When ZrSnCl6 (No. 148) is calculated with r²SCAN (remark: doubtful), the hole eff. mass (directional harmonic avg.) is 1.582 mₑ. We ran PET-MAD-S 1.6 (machine-learned potential) on Ba6SnS8 (Fm-3m) and found that its lowest q = 0 optical phonon frequency ν_opt (minus sign if imaginary) is 54.87 cm⁻¹.